crystal & symmetry & functional & GH [GPa] & polycrystalline Young's modulus (Hill) [GPa] & elastic constant C11 [GPa] & elastic constant C12 [GPa] & elastic constant C13 [GPa] & elastic constant C33 [GPa] \\
\hline
lead tin selenide (Pb₄SnSe₅) & I4/mmm & PET-MAD-S 1.6 (machine-learned potential) & 22.77 & 58.93 & 77.21 & 51.00 & 15.21 & 112.6 \\